cerium magnesium aluminum sulfide (Ce₃MgAlS₇) (space group #173) by DFT-r2SCAN → calculated density 4.25 g/cm3, E_hull (compound itself excluded from the hull) -8 meV per atom, atomization energy per atom 5.24 eV/atom